NiAs-type titanium monoselenide
functional: GFN1-xTB (tight binding)
density of states within about 0.4 eV of the Fermi level: 3.799 states/eV per atom

Nb5 Ta4 (space group P-3m1), Pb-on-Ta substitution (Pb_{Ta}) (next to 8 Nb), 1 out of 16
functional: HISS
density of states within about 0.4 eV of the Fermi level: 0.967 states/eV per atom

Al1 Hf3 N1 (space group Cmcm), Ru-on-Hf substitution (Ru_{Hf}) (15-fold site), 1 out of 18
functional: TASK
density of states within about 0.4 eV of the Fermi level: 0.413 states/eV per atom

Hf4 Se10 Ta1 (space group P-1), La-on-Hf substitution (La_{Hf}) (site 1 of 2), 1 out of 8
functional: optB86b-vdW
density of states within about 0.4 eV of the Fermi level: 0.243 states/eV per atom

RhNi5In3Sn3 (space group Pmm2), Sb substituting for Sn (next to 3 In, 4 Ni and 2 Rh), 1 in 6
functional: optB88-vdW
density of states within about 0.4 eV of the Fermi level: 0.531 states/eV per atom

Ba2 La1 O6 Zr1 (space group C2/m), neutral missing Ba atom (V_{Ba}), supercell size: 30 atoms
functional: DFT-PBEsol
remark: doubtful: the cells may differ in a second way, such as a distortion that only some of them made, so their differences needn't come from the stated change
density of states within about 0.4 eV of the Fermi level: 0.849 states/eV per atom

Pt1 Se1 Te1 (space group C2/m)
functional: TM
density of states within about 0.4 eV of the Fermi level: 0.353 states/eV per atom

PtPdAgAl (space group P4mm)
functional: r2SCAN+SOC
density of states within about 0.4 eV of the Fermi level: 0.257 states/eV per atom

Al4 Au2 Si1 Y1 (space group P4/nmm), neutral Au-on-Si antisite defect (Au_{Si}), supercell size: 32 atoms
functional: DFT-PBEsol
density of states within about 0.4 eV of the Fermi level: 0.265 states/eV per atom

hexagonal ZrO (space group P-62m), Ir substituting for Zr (6-fold site), 1 in 27
functional: DFT-r2SCAN
density of states within about 0.4 eV of the Fermi level: 0.136 states/eV per atom

C2 In3 La9 (space group P-3m1)
functional: WC
density of states within about 0.4 eV of the Fermi level: 0.891 states/eV per atom

Sr2Pt4CuAl3 (space group P-4m2), Ni substituting for Cu, 1 in 4
functional: OFR2
density of states within about 0.4 eV of the Fermi level: 0.490 states/eV per atom